Relaxed structures from a DFT study of interstitial Na near the interface of SiO2 on Si(001) (model 2)

They can include metastable forms and reference structures, such as a clean host or a free molecule. Learned potentials proposed many of the starting structures, and made any amorphous part.

A periodic cell (H6NaO84Si167, charge +1), relaxed in r2SCAN:
258
Lattice="12.1738 0 0 0 12.1738 0 0.0833 -0.0539 29.9199" pbc="T T T"
H 12.112 8.193 0.06
Si 9.061 6.965 0.218
Si 7.018 10.755 0.551
Si 4.086 5.25 0.665
O 7.841 7.949 0.663
Si 0.926 0.415 0.804
O 8.588 5.59 0.929
H 3.516 1.238 1.113
Si 10.041 3.016 1.079
O 3.826 6.8 1.051
Si 11.154 7.769 1.097
O 2.033 11.431 1.136
Si 4.901 1.766 1.219
Si 12.176 4.105 1.228
Si 10.899 11.654 1.253
Si 7.301 8.851 1.944
O 2.968 9.11 1.881
Si 6.134 0.064 2.216
Si 8.717 4.599 2.227
Si 1.118 2.341 2.291
Si 4.721 3.767 2.367
Si 3.518 7.658 2.407
Si 2.498 10.575 2.45
Si 9.905 1.161 2.473
Si 12.038 6.079 2.466
Si 10.978 9.67 2.466
Si 6.721 4.287 3.53
Si 5.567 8.009 3.498
Si 7.916 0.677 3.634
Si 9.015 9.204 3.62
Si 4.336 11.509 3.611
Si 2.938 3.017 3.674
Si 1.777 6.691 3.704
Si 10.253 5.472 3.818
Si 0.62 10.24 3.825
Si 11.629 1.825 3.868
Si 6.11 6.14 4.891
Si 3.659 1.178 4.969
Si 7.291 2.494 4.986
Si 2.373 4.852 5.045
Si 9.619 7.365 5.041
Si 4.919 9.725 5.007
Si 8.474 11.011 5.015
Si 0.029 12.123 5.125
Si 10.954 3.67 5.152
Si 1.2 8.448 5.164
Si 5.466 1.848 6.342
Si 4.269 5.497 6.301
Si 1.874 0.585 6.412
Si 9.093 3.056 6.421
Si 7.834 6.724 6.4
Si 11.479 7.909 6.429
Si 3.081 9.115 6.394
Si 6.681 10.377 6.396
Si 10.315 11.562 6.401
Si 0.597 4.291 6.48
Si 6.071 0.029 7.729
Si 4.86 3.678 7.708
Si 3.654 7.294 7.733
Si 9.717 1.217 7.758
Si 1.231 2.421 7.764
Si 8.479 4.896 7.76
Si 12.122 6.112 7.812
Si 7.257 8.553 7.761
Si 10.916 9.752 7.778
Si 2.462 10.942 7.766
Si 7.894 0.606 9.099
Si 11.566 1.805 9.111
Si 3.046 3.063 9.111
Si 6.661 4.274 9.116
Si 10.297 5.49 9.148
Si 1.811 6.743 9.115
Si 5.434 7.947 9.117
Si 9.083 9.148 9.12
Si 0.602 10.359 9.107
Si 4.267 11.6 9.115
Si 2.423 4.904 10.448
Si 12.18 -0.012 10.502
Si 3.641 1.231 10.491
Si 7.254 2.409 10.452
Si 10.925 3.629 10.454
Si 6.062 6.13 10.455
Si 9.703 7.348 10.484
Si 1.205 8.565 10.503
Si 4.844 9.784 10.481
Si 8.503 10.977 10.485
Si 9.09 2.978 11.782
Si 0.584 4.285 11.778
Si 4.248 5.518 11.814
Si 7.868 6.768 11.821
Si 6.664 10.409 11.83
Si 1.834 0.598 11.878
Si 5.452 1.828 11.869
Si 11.521 7.977 11.85
Si 3.022 9.222 11.864
Si 10.35 11.531 11.858
Si 8.437 4.844 13.028
Si 1.229 2.484 13.136
Si 12.104 6.106 13.12
Si 3.664 7.373 13.14
Si 9.702 1.167 13.187
Si 4.869 3.697 13.183
Si 7.324 8.638 13.195
Si 5.998 -0.012 13.261
Si 10.967 9.762 13.327
Si 2.409 10.977 13.355
Si 11.575 1.85 14.44
Si 10.201 5.444 14.379
Si 1.773 6.793 14.387
Si 3.045 3.095 14.515
Si 6.725 4.287 14.519
Si 5.503 8.007 14.501
Si 7.862 0.532 14.559
Si 9.108 9.193 14.681
Si 0.586 10.386 14.786
Si 4.23 11.558 14.768
Si 10.899 3.662 15.744
Si 2.501 5.038 15.718
Si 7.398 2.437 15.822
Si 6.353 6.242 15.78
Si 9.382 7.127 15.795
Si 12.14 0.206 16.004
Si 3.637 1.355 15.989
Si 1.135 8.389 16.022
Si 4.835 9.617 16.114
Si 8.46 11.004 16.124
O 7.869 6.681 16.422
Si 0.406 4.872 16.822
Si 4.226 6.105 16.985
Si 11.53 7.051 16.976
Si 10.091 0.249 17.208
Si 5.574 2.029 17.187
Si 9.334 2.567 17.178
Si 3.209 8.262 17.312
Si 1.742 1.047 17.369
Si 6.713 10.048 17.542
O 5.443 3.45 17.976
O 5.955 0.95 18.34
H 2.118 12.13 18.302
O 0.515 4.204 18.365
Si 4.378 4.482 18.617
O 11.316 7.251 18.638
O 9.09 3.268 18.684
O 10.78 9.85 18.676
Si 1.556 2.994 18.794
O 3.026 3.638 18.903
O 3.025 8.507 18.937
Si 5.95 11.674 19.044
Si 10.678 11.4 19.199
O 8.925 8.055 19.331
Si 7.339 8.498 19.32
Si 10.491 8.441 19.393
O 6.402 7.158 19.468
O 4.46 11.394 19.637
Na 11.153 5.233 19.75
O 12.123 11.825 19.825
O 4.976 4.978 20.033
O 1.096 2.694 20.315
Si 9.113 3.015 20.287
O 6.951 11.742 20.316
O 9.579 11.441 20.402
Si 3.035 8.294 20.545
Si 5.528 6.377 20.612
H 7.117 9.251 20.574
O 8.45 1.643 20.732
O 10.701 3.006 20.668
O 11.111 8.492 20.877
O 2.316 0.01 20.964
Si 8.302 0.056 21.027
O 4.239 7.295 21.001
O 1.57 7.768 21.021
Si 3.657 11.26 21.034
O 8.434 4.275 21.056
Si 0.728 12.024 21.238
O 3.257 9.715 21.259
Si 12.097 2.616 21.411
Si 0.116 7.781 21.733
O 6.499 5.934 21.841
O 11.813 6.203 21.776
O 12.2 1.118 21.992
O 0.565 10.746 22.18
Si 7.426 4.677 22.297
O 4.609 11.693 22.254
H 8.232 11.991 22.464
O 0.096 3.71 22.567
O 6.588 3.345 22.689
Si 12.041 5.222 23.065
O 0.076 8.482 23.195
Si 12.194 10.079 23.539
O 8.27 5.123 23.605
Si 4.614 -0.012 23.798
O 4.976 1.556 23.788
O 1.183 5.791 23.763
O 10.699 10.65 23.777
Si 6.151 2.607 24.076
O 10.806 5.365 24.064
O 3.139 11.878 24.402
O 9.644 3.145 24.746
Si 9.448 4.754 24.662
O 5.715 11.392 24.674
O 7.406 1.829 24.757
O 0.979 10.422 24.799
O 8.211 10.631 24.791
O 5.616 6.356 24.933
O 3.28 5.155 25
O 6.332 8.871 24.97
Si 9.742 11.053 25.027
O 5.577 3.743 25.06
O 9.722 0.501 25.204
Si 1.711 5.388 25.231
Si 8.891 1.879 25.424
Si 6.738 10.378 25.383
Si 4.793 5.076 25.484
Si 2.375 10.934 25.465
O 0.996 3.975 25.624
Si 6.047 7.588 25.89
O 3.302 9.675 25.879
O 9.197 5.418 26.11
O 1.357 6.612 26.229
O 10.323 10.141 26.223
O 2.908 2.439 26.604
O 7.373 7.213 26.732
O 0.44 1.547 26.81
Si 1.371 2.898 26.791
O 2.108 11.724 26.843
O 4.852 7.892 26.934
O 8.771 2.193 26.999
O 6.695 10.521 27.01
O 4.771 5.151 27.096
H 3.617 2.65 27.222
Si 8.277 6.007 27.307
Si 3.733 8.988 27.294
O 12.031 8.489 27.496
Si 1.111 7.427 27.616
Si 11.128 9.852 27.584
Si 0.888 0.217 27.66
O 7.322 4.79 27.808
O 11.989 11.2 27.857
O 2.434 8.303 27.966
O 5.421 2.914 28.085
O 1.102 3.686 28.158
Si 5.776 4.501 28.168
O 5.501 0.29 28.259
O 4.419 10.056 28.31
Si 5.835 10.865 28.372
O 9.275 0.137 28.487
Si 8.872 1.706 28.525
O 9.158 6.602 28.53
O 0.912 6.275 28.749
O 9.996 9.771 28.765
Si 5.857 1.668 29.043
O 1.276 0.733 29.149
O 7.453 1.817 29.283
Si 1.294 4.78 29.312
O 9.871 2.642 29.385
O 5.472 5.137 29.611
Si 9.384 11.085 29.584
O 2.872 4.705 29.74

A periodic cell (H6NaO84Si167, net moment 1 μB), relaxed in r2SCAN:
258
Lattice="12.1738 0 0 0 12.1738 0 0.0833 -0.0539 29.9199" pbc="T T T"
H 12.104 8.181 0.052
Si 9.058 6.948 0.214
Si 7.029 10.752 0.553
Si 4.099 5.248 0.666
O 7.843 7.938 0.656
Si 0.931 0.416 0.819
O 8.586 5.575 0.928
H 3.522 1.234 1.105
Si 10.056 3.013 1.094
O 3.853 6.799 1.053
Si 11.153 7.756 1.095
O 2.038 11.425 1.134
Si 4.907 1.76 1.217
Si 0.018 4.098 1.222
Si 10.907 11.648 1.259
Si 7.311 8.84 1.945
O 2.978 9.102 1.877
Si 6.14 0.057 2.22
Si 8.726 4.591 2.236
Si 1.129 2.338 2.302
Si 4.731 3.759 2.368
Si 3.532 7.652 2.412
Si 2.506 10.566 2.449
Si 9.914 1.153 2.482
Si 12.049 6.069 2.465
Si 10.985 9.658 2.465
Si 6.731 4.272 3.537
Si 5.579 8 3.505
Si 7.924 0.663 3.64
Si 9.025 9.188 3.623
Si 4.343 11.498 3.616
Si 2.953 3.006 3.683
Si 1.79 6.678 3.706
Si 10.265 5.459 3.822
Si 0.63 10.224 3.827
Si 11.639 1.814 3.878
Si 6.119 6.125 4.896
Si 3.67 1.165 4.98
Si 7.299 2.479 4.994
Si 9.632 7.349 5.047
Si 4.93 9.714 5.016
Si 8.483 10.993 5.02
Si 2.384 4.839 5.055
Si 0.041 12.106 5.132
Si 10.961 3.657 5.162
Si 1.213 8.431 5.17
Si 4.282 5.479 6.314
Si 1.886 0.563 6.423
Si 5.479 1.829 6.356
Si 9.101 3.034 6.433
Si 7.847 6.701 6.405
Si 11.493 7.886 6.438
Si 3.095 9.093 6.405
Si 6.695 10.359 6.406
Si 10.327 11.539 6.407
Si 0.608 4.269 6.49
Si 6.087 0.009 7.744
Si 4.871 3.658 7.724
Si 9.73 1.192 7.768
Si 1.241 2.397 7.776
Si 8.489 4.873 7.773
Si 12.134 6.088 7.822
Si 3.671 7.271 7.75
Si 7.267 8.528 7.77
Si 10.926 9.726 7.784
Si 2.474 10.918 7.777
Si 7.913 0.578 9.117
Si 11.575 1.778 9.127
Si 3.059 3.034 9.123
Si 6.674 4.25 9.136
Si 1.826 6.713 9.127
Si 5.454 7.917 9.14
Si 9.096 9.114 9.127
Si 0.61 10.33 9.115
Si 4.284 11.566 9.126
Si 10.31 5.46 9.161
Si 3.658 1.195 10.497
Si 7.282 2.386 10.467
Si 10.935 3.602 10.475
Si 2.437 4.871 10.461
Si 6.08 6.101 10.489
Si 9.713 7.313 10.497
Si 1.214 8.537 10.51
Si 4.861 9.755 10.5
Si 8.512 10.938 10.493
Si 12.182 12.128 10.514
Si 9.107 2.96 11.821
Si 0.598 4.253 11.795
Si 4.255 5.484 11.836
Si 1.847 0.551 11.879
Si 5.478 1.786 11.866
Si 7.897 6.727 11.86
Si 11.534 7.94 11.857
Si 3.03 9.185 11.87
Si 6.686 10.364 11.857
Si 10.349 11.492 11.867
Si 1.249 2.435 13.129
Si 8.483 4.819 13.102
Si 12.109 6.075 13.135
Si 9.693 1.122 13.201
Si 4.906 3.653 13.176
Si 3.662 7.34 13.162
Si 7.338 8.595 13.234
Si 10.968 9.712 13.33
Si 6.022 12.127 13.275
Si 2.411 10.932 13.36
Si 11.591 1.773 14.419
Si 1.767 6.756 14.413
Si 3.085 3.023 14.489
Si 6.722 4.271 14.546
Si 10.258 5.437 14.459
Si 5.502 7.939 14.517
Si 7.862 0.522 14.61
Si 9.137 9.146 14.714
Si 0.581 10.325 14.787
Si 4.248 11.495 14.757
Si 10.934 3.574 15.725
Si 2.558 4.974 15.657
Si 6.329 6.197 15.838
Si 7.385 2.447 15.871
Si 9.38 7.096 15.882
Si 12.141 0.139 16.001
Si 3.653 1.278 15.974
Si 1.132 8.351 16.06
Si 4.846 9.561 16.104
Si 8.488 10.975 16.148
O 7.848 6.646 16.467
Si 0.623 4.405 16.827
Si 4.207 6.023 17.026
Si 11.431 7.217 17.144
Si 10.088 0.295 17.217
Si 5.55 1.976 17.21
Si 9.353 2.605 17.175
Si 3.222 8.216 17.296
Si 1.781 0.875 17.36
Si 6.731 9.951 17.513
O 12.115 5.755 17.55
O 5.288 3.316 18.101
H 2.17 11.916 18.237
O 6.006 0.856 18.296
Si 1.435 2.986 18.47
O 9.239 3.394 18.676
Si 4.236 4.392 18.69
O 11.112 7.598 18.732
O 3.028 8.53 18.914
O 10.275 10.074 18.914
O 2.847 3.604 19.03
Si 6.026 11.583 18.994
Si 10.6 11.619 19.306
Si 7.129 8.451 19.395
O 6.26 7.059 19.478
Na 11.25 5.373 19.629
Si 10.23 8.632 19.598
O 4.556 11.315 19.635
O 8.713 8.096 19.686
O 0.391 3.127 19.757
O 12.15 11.75 19.818
O 4.83 4.906 20.109
Si 8.919 3.134 20.25
O 7.092 11.618 20.229
O 7.977 1.861 20.464
Si 2.966 8.322 20.513
Si 5.373 6.326 20.642
H 6.653 9.212 20.574
O 9.688 12.029 20.596
O 2.4 0.023 20.838
O 1.452 7.894 20.938
Si 8.187 0.339 20.986
O 10.333 2.867 21.003
O 8.264 4.438 20.965
O 4.086 7.252 21.012
O 11.003 8.728 21.012
Si 3.708 11.24 20.998
Si 11.93 2.765 21.203
Si 0.819 12.11 21.159
O 3.244 9.72 21.258
O 0.28 1.351 21.732
Si 12.223 7.95 21.738
O 11.716 6.388 21.775
O 6.323 5.955 21.913
O 4.623 11.682 22.246
O 0.131 3.897 22.28
Si 7.344 4.749 22.291
O 0.637 10.987 22.279
H 8.029 0.245 22.439
O 6.605 3.368 22.718
Si 12.011 5.317 22.971
O 0.151 8.638 23.201
O 8.248 5.199 23.562
Si 12.229 10.227 23.566
O 1.144 5.839 23.724
Si 4.622 -0.002 23.783
O 4.974 1.566 23.753
O 10.711 10.745 23.78
O 10.795 5.331 24.002
Si 6.126 2.63 24.085
O 3.152 11.909 24.406
Si 9.416 4.787 24.614
O 9.572 3.176 24.719
O 5.72 11.41 24.671
O 7.35 1.853 24.822
O 8.213 10.645 24.773
O 5.615 6.361 24.948
O 0.966 10.527 24.871
O 5.507 3.757 25.048
O 3.245 5.228 24.976
O 6.328 8.885 24.957
Si 9.733 11.097 25.026
O 9.684 0.541 25.22
Si 1.668 5.425 25.191
Si 8.852 1.917 25.44
Si 6.741 10.39 25.372
Si 4.75 5.101 25.481
Si 2.394 10.994 25.497
O 0.975 3.998 25.581
Si 6.045 7.606 25.885
O 3.302 9.715 25.888
O 9.186 5.46 26.066
O 1.307 6.634 26.205
O 10.32 10.178 26.215
O 2.922 2.511 26.519
O 7.374 7.248 26.73
O 0.46 1.573 26.805
Si 1.379 2.932 26.752
O 4.845 7.908 26.923
O 2.163 11.787 26.882
O 8.789 2.238 27.016
O 6.699 10.523 27.001
O 4.724 5.153 27.096
H 3.616 2.62 27.178
Si 8.267 6.021 27.281
Si 3.731 9.007 27.292
O 12.026 8.512 27.489
Si 1.099 7.442 27.602
Si 11.134 9.883 27.571
Si 0.905 0.25 27.669
O 7.292 4.805 27.748
O 12.014 11.222 27.831
O 2.429 8.311 27.946
O 5.415 2.912 28.07
O 1.134 3.717 28.124
Si 5.756 4.504 28.145
O 5.521 0.294 28.255
O 4.428 10.062 28.314
Si 5.849 10.867 28.372
O 9.274 0.155 28.49
Si 8.879 1.727 28.535
O 9.147 6.581 28.522
O 0.917 6.287 28.735
O 10.007 9.797 28.753
Si 5.862 1.676 29.041
O 1.267 0.759 29.165
O 7.456 1.843 29.283
Si 1.303 4.791 29.302
O 9.884 2.65 29.398
O 5.478 5.13 29.597
Si 9.39 11.099 29.586
O 2.877 4.719 29.742

A periodic cell (H6NaO84Si167, net moment 1 μB), relaxed in r2SCAN:
258
Lattice="12.1738 0 0 0 12.1738 0 0.0833 -0.0539 29.9199" pbc="T T T"
H 12.122 8.177 0.055
Si 9.071 6.948 0.209
Si 7.029 10.748 0.541
Si 4.105 5.246 0.671
O 7.854 7.934 0.656
Si 0.935 0.408 0.818
O 8.602 5.574 0.925
H 3.528 1.231 1.11
Si 10.061 3.009 1.09
O 3.857 6.797 1.058
Si 11.166 7.754 1.093
O 2.044 11.421 1.142
Si 4.913 1.759 1.222
Si 0.024 4.097 1.221
Si 10.909 11.643 1.258
Si 7.316 8.839 1.938
O 2.983 9.098 1.885
Si 6.145 0.051 2.216
Si 8.733 4.59 2.232
Si 1.133 2.334 2.299
Si 4.735 3.757 2.373
Si 3.538 7.649 2.417
Si 9.919 1.149 2.48
Si 12.055 6.067 2.466
Si 10.992 9.655 2.466
Si 2.511 10.563 2.456
Si 6.739 4.272 3.536
Si 5.587 7.998 3.506
Si 7.929 0.66 3.637
Si 9.03 9.186 3.621
Si 4.35 11.494 3.618
Si 2.956 3.002 3.684
Si 1.795 6.674 3.709
Si 10.271 5.456 3.822
Si 0.635 10.221 3.831
Si 11.645 1.81 3.876
Si 6.128 6.124 4.899
Si 3.676 1.161 4.981
Si 7.307 2.476 4.992
Si 9.636 7.348 5.046
Si 4.937 9.711 5.018
Si 8.489 10.991 5.019
Si 2.39 4.836 5.056
Si 0.046 12.104 5.133
Si 10.97 3.653 5.16
Si 1.219 8.428 5.172
Si 4.289 5.477 6.313
Si 1.892 0.559 6.423
Si 5.486 1.827 6.354
Si 9.11 3.03 6.43
Si 7.854 6.701 6.408
Si 11.498 7.884 6.437
Si 3.101 9.09 6.407
Si 6.701 10.358 6.408
Si 10.332 11.537 6.408
Si 0.614 4.267 6.49
Si 6.092 0.008 7.745
Si 4.881 3.656 7.722
Si 9.735 1.19 7.769
Si 1.248 2.395 7.776
Si 8.499 4.87 7.769
Si 12.14 6.086 7.823
Si 3.677 7.267 7.752
Si 7.275 8.529 7.773
Si 10.933 9.725 7.786
Si 2.48 10.915 7.779
Si 7.917 0.58 9.12
Si 11.582 1.774 9.126
Si 3.067 3.035 9.119
Si 6.687 4.246 9.131
Si 1.83 6.711 9.129
Si 5.462 7.914 9.139
Si 9.104 9.117 9.131
Si 0.617 10.327 9.12
Si 4.288 11.566 9.128
Si 10.317 5.457 9.162
Si 3.663 1.199 10.497
Si 7.285 2.386 10.473
Si 10.942 3.597 10.472
Si 2.441 4.868 10.462
Si 6.1 6.096 10.482
Si 9.722 7.314 10.497
Si 1.22 8.533 10.516
Si 4.867 9.752 10.499
Si 8.523 10.942 10.499
Si 12.19 12.127 10.518
Si 9.114 2.961 11.822
Si 0.601 4.247 11.797
Si 4.273 5.479 11.82
Si 1.853 0.562 11.881
Si 5.479 1.786 11.871
Si 7.91 6.725 11.862
Si 11.537 7.937 11.863
Si 3.039 9.185 11.875
Si 6.694 10.359 11.853
Si 10.359 11.497 11.879
Si 1.244 2.437 13.147
Si 8.499 4.82 13.105
Si 12.108 6.065 13.135
Si 3.691 7.33 13.146
Si 9.711 1.135 13.213
Si 4.897 3.654 13.178
Si 7.352 8.595 13.234
Si 10.967 9.711 13.338
Si 6.03 12.12 13.268
Si 2.425 10.945 13.355
Si 1.796 6.736 14.371
Si 11.589 1.8 14.463
Si 3.075 3.036 14.506
Si 6.723 4.272 14.527
Si 10.262 5.44 14.481
Si 5.52 7.941 14.519
Si 7.871 0.51 14.597
Si 9.139 9.13 14.732
Si 0.593 10.344 14.771
Si 4.266 11.498 14.76
Si 2.497 4.969 15.689
Si 7.381 2.437 15.839
Si 10.942 3.604 15.793
Si 6.312 6.183 15.829
Si 9.413 7.092 15.911
Si 12.144 0.145 16.023
Si 3.66 1.282 15.972
Si 1.187 8.354 15.967
Si 4.868 9.563 16.113
Si 8.496 10.977 16.155
O 7.848 6.58 16.536
Si 0.576 4.493 16.96
Si 4.183 6.029 16.996
Si 11.504 7.306 17.073
Si 5.559 1.997 17.2
Si 9.324 2.584 17.174
Si 10.093 0.268 17.263
Si 1.784 0.916 17.349
Si 3.221 8.229 17.266
Si 6.743 9.984 17.538
O 12.106 5.872 17.618
O 5.334 3.36 18.078
O 6.029 0.885 18.289
H 2.143 11.967 18.252
Si 1.451 3.008 18.508
O 11.326 8.14 18.466
Na 8.149 5.63 18.65
O 9.053 3.403 18.656
Si 4.252 4.416 18.672
O 2.999 8.539 18.879
O 2.891 3.603 19.035
Si 6.013 11.624 19.017
O 9.841 10.163 19.23
O 8.832 7.824 19.406
Si 7.281 8.454 19.356
Si 10.466 11.65 19.422
O 6.345 7.087 19.503
Si 10.253 8.646 19.526
O 4.519 11.386 19.616
O 0.482 2.924 19.814
O 12.038 11.648 19.872
O 4.893 4.953 20.07
Si 8.889 3.159 20.266
O 7.052 11.679 20.272
Si 2.94 8.345 20.48
O 7.874 1.956 20.559
Si 5.387 6.374 20.645
H 7.077 9.195 20.618
O 9.639 0.075 20.689
O 2.313 0.039 20.802
O 8.206 4.505 20.913
O 1.459 7.886 20.941
O 10.31 2.89 20.957
O 4.109 7.308 20.967
O 10.983 8.617 20.955
Si 3.643 11.286 20.965
Si 8.102 0.431 21.062
Si 11.899 2.735 21.214
O 3.226 9.75 21.206
Si 0.74 12.083 21.179
Si 12.209 7.879 21.714
O 0.137 1.282 21.78
O 11.728 6.339 21.796
O 6.314 5.999 21.931
O 4.548 11.734 22.219
O 0.117 3.82 22.325
Si 7.339 4.788 22.299
O 0.663 10.949 22.299
H 7.909 0.299 22.507
O 6.603 3.412 22.743
Si 12.026 5.27 22.961
O 0.113 8.602 23.172
O 8.29 5.222 23.534
Si 12.226 10.178 23.564
O 4.971 1.578 23.75
O 1.175 5.778 23.711
Si 4.595 0.011 23.765
O 10.715 10.725 23.784
O 10.836 5.305 24.036
Si 6.125 2.636 24.094
O 3.139 11.914 24.417
Si 9.438 4.787 24.608
O 5.711 11.394 24.608
O 9.553 3.172 24.712
O 7.344 1.842 24.818
O 8.208 10.645 24.762
O 6.33 8.878 24.95
O 0.971 10.467 24.872
O 3.258 5.219 25.006
O 5.633 6.349 24.959
Si 9.732 11.088 25.02
O 5.513 3.746 25.081
O 9.681 0.534 25.215
Si 1.673 5.401 25.189
Si 6.729 10.394 25.344
Si 8.849 1.909 25.434
Si 4.761 5.098 25.503
Si 2.39 10.97 25.489
O 0.994 3.974 25.601
Si 6.057 7.604 25.887
O 3.326 9.707 25.873
O 9.184 5.457 26.059
O 1.295 6.62 26.19
O 10.306 10.172 26.219
O 2.931 2.465 26.556
O 7.386 7.255 26.736
O 0.465 1.554 26.81
Si 1.391 2.909 26.767
O 4.857 7.904 26.926
O 2.152 11.747 26.882
O 8.785 2.228 27.013
O 6.672 10.545 26.972
O 4.738 5.16 27.117
H 3.633 2.634 27.195
Si 8.279 6.024 27.279
Si 3.736 8.999 27.282
O 12.021 8.499 27.486
Si 1.097 7.43 27.584
Si 11.128 9.87 27.568
Si 0.905 0.228 27.67
O 7.307 4.811 27.763
O 12.005 11.209 27.84
O 2.428 8.302 27.924
O 5.431 2.917 28.081
O 1.143 3.692 28.141
Si 5.773 4.508 28.16
O 5.506 0.296 28.261
O 4.422 10.056 28.312
Si 5.838 10.87 28.357
O 9.284 0.148 28.488
Si 8.883 1.718 28.531
O 9.164 6.583 28.519
O 0.925 6.277 28.725
O 10.005 9.783 28.756
Si 5.866 1.674 29.045
O 1.274 0.739 29.164
O 7.461 1.824 29.286
Si 1.313 4.785 29.3
O 9.884 2.645 29.395
O 5.493 5.128 29.615
Si 9.393 11.092 29.582
O 2.886 4.717 29.745
